Simulation summary

| Compound | Symmetry | Case | Functional | Remark | Surface energy [J/m²] |
|---|---|---|---|---|---|
| LiPd2Bi | #225 | (110) facet | DFT-r2SCAN | - | 0.65 |
| Zr2Tl2N | #164 | (0001) facet | r2SCAN+rVV10 | - | 0.68 |
| LiYPd2 | #225 | (211) facet | DFT-r2SCAN | - | 1.18 |
| PbS2 | #140 | (301) facet | r2SCAN+rVV10 | - | 0.52 |
| BaSn2 | #164 | (11-20) facet | DFT-PBE | - | 0.49 |
| K7CuSc8Cl16F16 | #42 | (001) facet | DFT-r2SCAN | may be polar | 0.30 |
| OsSi | Pm-3m | (211) surface | DFT-PBE | - | 2.06 |
| CoAl3O6 | R-3 | (10-11) surface, no spin | DFT-r2SCAN | - | 2.51 |